According to GGA-PBE, B substituting for C in NbMo2CN2 [P3m1] (1 in 4) has a density of states within about 0.4 eV of the Fermi level of 0.283 states/eV per atom. At the GGA-PBEsol level, Zr-site Hf (Hf_{Zr}) in Zr₂Ir [I4/mcm] (substituted fraction x = 1/16) shows a density of states within about 0.4 eV of the Fermi level of 1.125 states/eV per atom. According to r²SCAN, Ti3Se4 [P63/m] has a density of states within about 0.4 eV of the Fermi level of 0.539 states/eV per atom. According to DFT-LDA, Mn3Fe3Ge2 [Amm2] has a density of states within about 0.4 eV of the Fermi level of 1.141 states/eV per atom, a spin polarisation near the Fermi level of 3.58 % and a largest spin moment on one atom of 1.747 μB. At the vdW-DF level, PdNiSi₂ [Pmn2₁] shows a density of states within about 0.4 eV of the Fermi level of 0.287 states/eV per atom. At the rSCAN level, CoNiSi₄ [Pmmn] shows a density of states within about 0.4 eV of the Fermi level of 0.176 states/eV per atom. At the GGA-PBE level, SrPtSi [P213] shows a density of states within about 0.4 eV of the Fermi level of 0.261 states/eV per atom. According to GGA-PBEsol, Nb₂OSi [C2] has a density of states within about 0.4 eV of the Fermi level of 0.441 states/eV per atom, a shear modulus (Hill average) of 80.98 GPa and a Young's modulus (Hill average) of 214.9 GPa. According to DFT-LDA, Ga3Te4 [Fd-3m] has a density of states within about 0.4 eV of the Fermi level of 0.305 states/eV per atom, a shear modulus (Hill average) of 11.39 GPa, a Young's modulus (Hill average) of 31.86 GPa, an elastic constant C11 of 56.68 GPa, an elastic constant C12 of 49.88 GPa and an elastic constant C44 of 24.02 GPa. At the GGA-PBE level, a neutral Ge-on-C antisite defect (Ge_{C}) in Si₂CGe [R3m] (+0.5% biaxial epitaxial strain on (0001) (ordered-phase indexing), 28-atom simulation cell) shows a density of states within about 0.4 eV of the Fermi level of 0.193 states/eV per atom. At the optB88-vdW level, Te-site Sb (Sb_{Te}) in ordered PtS₀.₅SeTe₀.₅ [Pm] (substituted fraction x = 1/4) (remark: doubtful: it relaxed to a cell whose proportions differ from the given one's by over 8%) shows a density of states within about 0.4 eV of the Fermi level of 0.262 states/eV per atom. According to PBEsol+D3(BJ), Si₃C [P3m1] has a density of states within about 0.4 eV of the Fermi level of 0.233 states/eV per atom. According to rVV10, NbMoSe₄ [Pmma] (remark: doubtful) has a density of states within about 0.4 eV of the Fermi level of 0.520 states/eV per atom. According to r²SCAN, Zr₂Ga [I4/mcm] has a density of states within about 0.4 eV of the Fermi level of 0.918 states/eV per atom. According to r²SCAN, a neutral Al monovacancy (V_{Al}) (next to 4 Al, 5 Ta and 3 Ti) in TiTaAl₂ [C2/m] (periodic cell with 36 atoms) has a density of states within about 0.4 eV of the Fermi level of 0.601 states/eV per atom. According to GGA-PBE, Pd3Li3Al2 [Pmm2] has a density of states within about 0.4 eV of the Fermi level of 0.401 states/eV per atom.